{"formula": "francium rubidium niobium telluride Fr2RbNbTe4", "sg": "I-42m, no. 121", "xc": "DFT-HSE06", "formation energy [eV/atom]": -0.89}
{"formula": "intermetallic Sr4CuPd3", "sg": "Pm, no. 6", "xc": "DFT-PBEsol", "volume [Å³/atom]": 31.8}
{"formula": "manganese selenide MnSe", "sg": "I-4m2, no. 119", "case": "copper substituting for manganese, 1 out of 16", "xc": "DFT-r2SCAN", "lattice constant a [Å]": 4.154, "lattice constant c [Å]": 5.696, "mean distance from the doped site to its 4 nearest neighbours [Å]": 2.423, "change in volume per atom [%]": -1.420}
{"formula": "intermetallic W3Mo", "sg": "P4/mmm, no. 123", "case": "neutral molybdenum on the tungsten site (next to 4 Mo and 4 W), 32-atom simulation cell, W-rich chemical potentials", "xc": "r2SCAN+rVV10", "remark": "doubtful: it includes the strain energy of another functional's geometry", "formation energy [eV]": 0.01}
{"formula": "Br4H4Hf4S3Te", "sg": "R3m, no. 160", "xc": "r2SCAN+D3(BJ)", "mean electron effective mass [m_e]": 0.73}
{"formula": "intermetallic Ta2Mo (100) surface", "sg": "C2/m, no. 12", "case": "4.0 Å thick film", "xc": "N12", "work function [eV]": 3.81}
{"formula": "barium platinum phosphide BaPtP2", "sg": "P2/m, no. 10", "case": "nickel substituting for platinum, 1 out of 8", "xc": "DFT-HSE06", "density of states within about 0.4 eV of the Fermi level [states/eV per atom]": 0.075}
{"formula": "ZrSn4S2Se8", "sg": "Cm", "case": "sheet, 1 layer", "xc": "optB88-vdW", "remark": "doubtful: it includes the strain energy of another functional's geometry", "formation energy [eV/atom]": -0.42}